First-principles data

crystal & space group & theory & result \\
\hline
C₁₉H₁₆ClRh & C2 & hybrid DFT (HSE06) & calculated band-gap energy 3.06 eV \\
F$_4$OTeTl$_2$ & Cmcm, no. 63 & r²SCAN+rVV10 & V/N 18.2 Å³/atom \\
CuGe$_3$Pt$_4$Y$_2$ & P$\bar{4}$m2, no. 115 & DFT (r2SCAN) & number of 4d electrons per yttrium atom in filled states 2.0; centre of gravity of the occupied Y 4d states with respect to the Fermi energy -2.83 eV; number of 5d electrons per platinum atom in filled states 9.0; centre of gravity of the occupied Pt 5d states with respect to the Fermi energy -4.01 eV; number of 3d electrons per copper atom in filled states 9.7; centre of gravity of the occupied Cu 3d states with respect to the Fermi energy -2.85 eV \\
B$_7$Mn$_4$Nb$_3$ & Cmcm, no. 63 & DFT (r2SCAN) & partial DOS of Nb 4d states at E$_F$ per eV and Nb atom 0.46; partial DOS of Mn 3d states at E$_F$ per eV and Mn atom 0.75; partial DOS of B 2p states at E$_F$ per eV and B atom 0.089 \\
B$_2$Nb$_2$Ru$_5$Y & Cmmm, no. 65 & DFT (r2SCAN) & average interband ε₂ between 800 and 2500 nm 21 \\
AsBiCa$_2$Zn & P2$_1$/m, no. 11 & r²SCAN+rVV10 & band gap pressure coefficient -45.8 meV/GPa; calculated slope of E$_g$ versus the natural logarithm of volume 1.49 eV; calculated volume deformation potential of the minimum direct band gap -1.89 eV; bulk modulus 32.6 GPa \\
Al$_5$LiSe$_8$ & P$\bar{4}$2m, no. 111 & r²SCAN+rVV10 & enthalpy of formation -1.06 eV/atom \\
Cl$_7$K$_2$Pu$_2$ & Cmmm, no. 65 & r²SCAN+U & electric field gradient V$_{zz}$ at K 1.68 ×10²¹ V/m²; (V$_{xx}$ − V$_{yy}$)/V$_{zz}$ at the K site 0.07; absolute value of eQV_zz/h at the potassium nucleus 2.45 MHz; highest K NQR frequency 1.23 MHz \\